Formula & Space group & Theory & Result & experimental value \\
\hline
Hf12Re5Os4Au5 & C2/m & r2SCAN meta-GGA & density 16.94 g/cm³; energy above competing phases 260 meV/atom; cohesive energy 6.64 eV/atom; states at Fermi level 0.57 per eV per atom & - \\
wolframite-type MgWO4 & P2/c & r2SCAN meta-GGA & density 6.89 g/cm³; energy above competing phases -99 meV/atom; cohesive energy 6.16 eV/atom & density 6.89 g/cm³ \\
Ni$_6$AsSe$_2$ & P-62m & DFT (PBEsol) & density 8.68 g/cm³; energy above competing phases 140 meV/atom; states at Fermi level 0.82 per eV per atom & - \\
NbAlSb & P4/nmm & r2SCAN+rVV10 & density 6.86 g/cm³; energy above competing phases 141 meV/atom; cohesive energy 4.71 eV/atom; states at Fermi level 0.49 per eV per atom & - \\
Mg$_3$Ni$_2$Al & Fd-3m & r2SCAN meta-GGA & density 3.87 g/cm³; energy above competing phases -32 meV/atom; cohesive energy 3.32 eV/atom; states at Fermi level 0.43 per eV per atom & - \\
Al$_8$Cr$_7$Se$_{20}$ & R3m & r2SCAN+rVV10 & density 4.54 g/cm³; energy above competing phases 39 meV/atom; cohesive energy 4.02 eV/atom; states at Fermi level 0.21 per eV per atom & - \\
TiGeO4 & Cmmm & r2SCAN meta-GGA & density 5.13 g/cm³; energy above competing phases 14 meV/atom & - \\
Na$_2$GeO$_3$ & Cc & r2SCAN meta-GGA & density 3.46 g/cm³; energy above competing phases 52 meV/atom; cohesive energy 4.30 eV/atom & Na2GeO3 (Cmc21): density 3.31 g/cm³ (295 K) \\
Li$_5$CuO$_4$ & C2/m & r2SCAN meta-GGA & density 2.87 g/cm³; energy above competing phases 7 meV/atom; cohesive energy 4.04 eV/atom & - \\
ZnTeO3 & Pnma & r2SCAN+rVV10 & density 6.66 g/cm³; energy above competing phases 43 meV/atom; cohesive energy 3.88 eV/atom & ZnTeO3 (Pbca): density 5.31 g/cm³ (experimental, not X-ray density) \\
V17SiO45 & Cm & r2SCAN+U & density 3.44 g/cm³; energy above competing phases 72 meV/atom & - \\
CuNbMo$_2$Se$_6$ & P6$_3$/mcm & r2SCAN+rVV10 & density 7.09 g/cm³; energy above competing phases 45 meV/atom; cohesive energy 4.63 eV/atom & - \\
Ba$_2$LaV$_2$O$_7$ & I4/mmm & r2SCAN meta-GGA & density 6.40 g/cm³; energy above competing phases 7 meV/atom; cohesive energy 6.21 eV/atom & - \\
PbHf4Zr3O16 & P1 & r2SCAN meta-GGA & density 8.78 g/cm³; energy above competing phases 31 meV/atom; cohesive energy 7.18 eV/atom & - \\
Ac$_2$O$_3$ & I-42d & r2SCAN meta-GGA & density 8.01 g/cm³; energy above competing phases 80 meV/atom; cohesive energy 6.63 eV/atom & Ac2O3 (hexagonal, P-3m1): density 9.19 g/cm³ (293 K) \\
RePtAg & R-3m & r2SCAN meta-GGA & density 17.39 g/cm³; energy above competing phases 79 meV/atom; cohesive energy 5.44 eV/atom; states at Fermi level 0.67 per eV per atom & - \\
BiSb$_4$Te$_2$ & C2/m & r2SCAN+D4 & density 7.03 g/cm³; energy above competing phases 36 meV/atom; states at Fermi level 0.34 per eV per atom & - \\
Pa$_2$Sc$_6$C$_7$ & Fm-3m & r2SCAN meta-GGA & density 6.00 g/cm³; energy above competing phases 1 meV/atom; cohesive energy 6.64 eV/atom; states at Fermi level 0.41 per eV per atom & - \\
Sr7PtSn8O24 & P1 & r2SCANh & density 6.79 g/cm³; energy above competing phases 91 meV/atom & - \\
ThPd3 & Pm-3m & r2SCAN meta-GGA & density 12.38 g/cm³; cohesive energy 5.47 eV/atom; states at Fermi level 0.384 per eV per atom & - \\
Cu(IO$_3$)$_2$ & P2$_1$ & r2SCAN+U & density 5.19 g/cm³; energy above competing phases -60 meV/atom & density 5.275 g/cm³ (α, monoclinic) \\
Al2SiO5 & Pnnm & r2SCAN meta-GGA & density 3.15 g/cm³; energy above competing phases -5 meV/atom; cohesive energy 6.46 eV/atom & density 3.2 g/cm³ (andalusite) \\
ScNi3Cu2 & Cmmm & r2SCAN meta-GGA & density 7.48 g/cm³; energy above competing phases 53 meV/atom; cohesive energy 4.51 eV/atom; states at Fermi level 0.53 per eV per atom & - \\
SrPrAlO$_4$ & I4mm & r2SCAN meta-GGA & density 6.07 g/cm³ & - \\
CsNiV$_3$O$_9$ & P-6c2 & r2SCAN meta-GGA & density 3.56 g/cm³; energy above competing phases 2 meV/atom; cohesive energy 5.58 eV/atom & - \\
LiNi$_8$Ga$_3$O$_{16}$ & Pm & r2SCAN+U & density 5.76 g/cm³; energy above competing phases 39 meV/atom; states at Fermi level 0.12 per eV per atom & - \\
Ba$_4$GeO$_3$ & Cmcm & r2SCAN meta-GGA & density 5.79 g/cm³; energy above competing phases 50 meV/atom; cohesive energy 4.77 eV/atom; states at Fermi level 0.16 per eV per atom & - \\
wurtzite HgS & - & r2SCAN+rVV10 & density 7.54 g/cm³; energy above competing phases 44 meV/atom; cohesive energy 2.11 eV/atom; states at Fermi level 0.00 per eV per atom & HgS (cinnabar, P3121): density 8.1 g/cm³; HgS (phase not stated): cohesive energy 398.3 kJ/mol (enthalpy of atomisation at 298 K) \\
Ta7WSi16 & P3121 & DFT (PBEsol) & density 9.28 g/cm³; states at Fermi level 0.40 per eV per atom & - \\
Cu$_4$Al$_6$P$_{16}$S & Fd-3m & r2SCAN+rVV10 & density 3.12 g/cm³; energy above competing phases 103 meV/atom; cohesive energy 4.01 eV/atom; states at Fermi level 0.32 per eV per atom & - \\
HgAl$_2$S$_4$ & Fd-3m & r2SCAN+rVV10 & density 4.67 g/cm³; energy above competing phases -17 meV/atom; cohesive energy 3.92 eV/atom & density 4.68 g/cm³ (spinel, metastable high-pressure phase, X-ray density) \\
tetragonal Cs2PdI4 & P4/mmm, #123 & r2SCAN+rVV10 & density 4.26 g/cm³; energy above competing phases 33 meV/atom; cohesive energy 2.80 eV/atom & - \\